Computed values

crystal; system; functional; E_vac − E_CBM [eV]
BiSbTe3; sheet; PBEsol+D3(BJ); 4.55
rutile GeO₂(001) surface; t_film = 4.3 Å; HSE06@PBE; 6.04